Calculated properties

Nb_Hf–Fᵢ in monoclinic HfO₂ (space group P2₁/c, #14) (charge -1, spin 1/2, about C1 symmetry, nucleus: Hf with 7 O at 2.05 to 2.26 Å, 3.42 Å from the atom with the most spin) was studied in DD-PBE0 on HSE06 geometries (remark: hardly checked against measurements for such a metal; the isotropic part lacks core polarization), where its ¹⁷⁷Hf isotropic hyperfine parameter a_iso equals 8.80 MHz and its ¹⁷⁷Hf dipolar HFC A_dip (A∥ = A_iso + 2A_dip) equals 0.64 MHz.